[r2SCAN+rVV10] BaBiSb (space group #11): plasma frequency = 1.15 eV, rms Fermi velocity = 3.97 ×10⁵ m/s, resistivity times mean free path = 156 ×10⁻¹⁶ Ω m², lowest plasma frequency = 0.84 eV, highest plasma frequency = 1.42 eV, resistivity times mean free path along best axis = 117 ×10⁻¹⁶ Ω m²
[r²SCAN] ScRh3 (space group #194): plasma frequency = 4.97 eV, rms Fermi velocity = 4.76 ×10⁵ m/s, resistivity times mean free path = 10.2 ×10⁻¹⁶ Ω m², lowest plasma frequency = 4.91 eV, highest plasma frequency = 5.00 eV, resistivity times mean free path along best axis = 9.46 ×10⁻¹⁶ Ω m²
[r²SCAN] La2Ru3Ga5 (space group Ibam): plasma frequency = 2.13 eV, rms Fermi velocity = 2.44 ×10⁵ m/s, resistivity times mean free path = 28.6 ×10⁻¹⁶ Ω m², lowest plasma frequency = 2.02 eV, highest plasma frequency = 2.18 eV, resistivity times mean free path along best axis = 26.6 ×10⁻¹⁶ Ω m²
[r²SCAN] Mg2Pd5Sb2 (space group #123): plasma frequency = 4.30 eV, rms Fermi velocity = 6.57 ×10⁵ m/s, resistivity times mean free path = 18.8 ×10⁻¹⁶ Ω m², lowest plasma frequency = 4.16 eV, highest plasma frequency = 4.37 eV, resistivity times mean free path along best axis = 17.5 ×10⁻¹⁶ Ω m²
[r²SCAN] Ti2MoGa3 (space group #65): plasma frequency = 2.52 eV, rms Fermi velocity = 3.52 ×10⁵ m/s, resistivity times mean free path = 29.6 ×10⁻¹⁶ Ω m², lowest plasma frequency = 2.39 eV, highest plasma frequency = 2.72 eV, resistivity times mean free path along best axis = 25.1 ×10⁻¹⁶ Ω m²
[r²SCAN] Sc2Mg3Zr (space group #123): plasma frequency = 2.67 eV, rms Fermi velocity = 2.85 ×10⁵ m/s, resistivity times mean free path = 21.9 ×10⁻¹⁶ Ω m², lowest plasma frequency = 2.19 eV, highest plasma frequency = 2.88 eV, resistivity times mean free path along best axis = 20.0 ×10⁻¹⁶ Ω m²
[r²SCAN] C15 LaMg2 (space group #227): plasma frequency = 3.39 eV, rms Fermi velocity = 4.09 ×10⁵ m/s, resistivity times mean free path = 18.3 ×10⁻¹⁶ Ω m²
[r²SCAN] AgAu14Al (space group #123): plasma frequency = 6.98 eV, rms Fermi velocity = 10.8 ×10⁵ m/s, resistivity times mean free path = 11.3 ×10⁻¹⁶ Ω m², lowest plasma frequency = 6.88 eV, highest plasma frequency = 7.03 eV, resistivity times mean free path along best axis = 11.3 ×10⁻¹⁶ Ω m²
[r²SCAN] Sr2Pt3CuSi4 (space group P-4m2): plasma frequency = 4.69 eV, rms Fermi velocity = 6.08 ×10⁵ m/s, resistivity times mean free path = 14.2 ×10⁻¹⁶ Ω m², lowest plasma frequency = 3.07 eV, highest plasma frequency = 5.31 eV, resistivity times mean free path along best axis = 11.0 ×10⁻¹⁶ Ω m²
[r²SCAN] Y3ZnGa3Ge2 (space group P-62m): plasma frequency = 2.87 eV, rms Fermi velocity = 4.44 ×10⁵ m/s, resistivity times mean free path = 28.8 ×10⁻¹⁶ Ω m², lowest plasma frequency = 2.76 eV, highest plasma frequency = 2.93 eV, resistivity times mean free path along best axis = 28.3 ×10⁻¹⁶ Ω m²
[r²SCAN] Ca2Rh3GaSi4 (space group #115): plasma frequency = 4.69 eV, rms Fermi velocity = 5.29 ×10⁵ m/s, resistivity times mean free path = 12.4 ×10⁻¹⁶ Ω m², lowest plasma frequency = 2.85 eV, highest plasma frequency = 5.38 eV, resistivity times mean free path along best axis = 9.49 ×10⁻¹⁶ Ω m²
[r²SCAN] ordered ScGa2.5Al0.5 (space group #55): plasma frequency = 5.92 eV, rms Fermi velocity = 7.69 ×10⁵ m/s, resistivity times mean free path = 12.0 ×10⁻¹⁶ Ω m², lowest plasma frequency = 5.85 eV, highest plasma frequency = 6.03 eV, resistivity times mean free path along best axis = 11.7 ×10⁻¹⁶ Ω m²
[r²SCAN] LaMgAg2Al (space group #119): plasma frequency = 4.93 eV, rms Fermi velocity = 5.00 ×10⁵ m/s, resistivity times mean free path = 11.1 ×10⁻¹⁶ Ω m², lowest plasma frequency = 4.04 eV, highest plasma frequency = 5.32 eV, resistivity times mean free path along best axis = 9.30 ×10⁻¹⁶ Ω m²
[r²SCAN] Hf2Ni (space group #12): plasma frequency = 2.95 eV, rms Fermi velocity = 2.61 ×10⁵ m/s, resistivity times mean free path = 15.7 ×10⁻¹⁶ Ω m², lowest plasma frequency = 2.50 eV, highest plasma frequency = 3.34 eV, resistivity times mean free path along best axis = 12.9 ×10⁻¹⁶ Ω m²
[r2SCAN+rVV10] La5As4Se (space group #12): plasma frequency = 2.99 eV, rms Fermi velocity = 6.57 ×10⁵ m/s, resistivity times mean free path = 36.7 ×10⁻¹⁶ Ω m², lowest plasma frequency = 2.80 eV, highest plasma frequency = 3.13 eV, resistivity times mean free path along best axis = 33.9 ×10⁻¹⁶ Ω m²
[r²SCAN] Cu2ZrTe2Se (space group #12): plasma frequency = 0.41 eV, rms Fermi velocity = 2.52 ×10⁵ m/s, resistivity times mean free path = 839 ×10⁻¹⁶ Ω m², lowest plasma frequency = 0.18 eV, highest plasma frequency = 0.63 eV, resistivity times mean free path along best axis = 389 ×10⁻¹⁶ Ω m²
[r²SCAN] Ca2Rh3Ga (space group R-3m): plasma frequency = 3.88 eV, rms Fermi velocity = 5.01 ×10⁵ m/s, resistivity times mean free path = 17.1 ×10⁻¹⁶ Ω m², lowest plasma frequency = 3.70 eV, highest plasma frequency = 4.21 eV, resistivity times mean free path along best axis = 16.6 ×10⁻¹⁶ Ω m²
[r²SCAN] Pd6Au2Ga (space group #136): plasma frequency = 4.28 eV, rms Fermi velocity = 4.81 ×10⁵ m/s, resistivity times mean free path = 15.4 ×10⁻¹⁶ Ω m², lowest plasma frequency = 3.54 eV, highest plasma frequency = 4.60 eV, resistivity times mean free path along best axis = 13.9 ×10⁻¹⁶ Ω m²
[r²SCAN] SrMg2Ir2B (space group #123): plasma frequency = 3.77 eV, rms Fermi velocity = 4.44 ×10⁵ m/s, resistivity times mean free path = 18.2 ×10⁻¹⁶ Ω m², lowest plasma frequency = 3.67 eV, highest plasma frequency = 3.98 eV, resistivity times mean free path along best axis = 17.8 ×10⁻¹⁶ Ω m²
[r²SCAN] Ni2RuZnN (space group #123): plasma frequency = 3.99 eV, rms Fermi velocity = 3.69 ×10⁵ m/s, resistivity times mean free path = 12.6 ×10⁻¹⁶ Ω m², lowest plasma frequency = 2.48 eV, highest plasma frequency = 5.96 eV, resistivity times mean free path along best axis = 5.60 ×10⁻¹⁶ Ω m²
[r²SCAN] Sr2IrAl2 (space group R-3m): plasma frequency = 3.78 eV, rms Fermi velocity = 5.11 ×10⁵ m/s, resistivity times mean free path = 20.3 ×10⁻¹⁶ Ω m², lowest plasma frequency = 2.22 eV, highest plasma frequency = 4.36 eV, resistivity times mean free path along best axis = 16.3 ×10⁻¹⁶ Ω m²
[r²SCAN] Y2Co5GaB2 (space group #127): plasma frequency = 1.79 eV, rms Fermi velocity = 2.24 ×10⁵ m/s, resistivity times mean free path = 38.1 ×10⁻¹⁶ Ω m², lowest plasma frequency = 1.51 eV, highest plasma frequency = 2.26 eV, resistivity times mean free path along best axis = 25.1 ×10⁻¹⁶ Ω m²
[r²SCAN] Ca2Co2Rh3B4 (space group #69): plasma frequency = 3.27 eV, rms Fermi velocity = 3.62 ×10⁵ m/s, resistivity times mean free path = 18.1 ×10⁻¹⁶ Ω m², lowest plasma frequency = 2.96 eV, highest plasma frequency = 3.60 eV, resistivity times mean free path along best axis = 14.7 ×10⁻¹⁶ Ω m²
[r2SCAN+U] V2MoO6 (space group #136): plasma frequency = 2.52 eV, rms Fermi velocity = 3.87 ×10⁵ m/s, resistivity times mean free path = 31.0 ×10⁻¹⁶ Ω m², lowest plasma frequency = 2.17 eV, highest plasma frequency = 2.68 eV, resistivity times mean free path along best axis = 27.6 ×10⁻¹⁶ Ω m²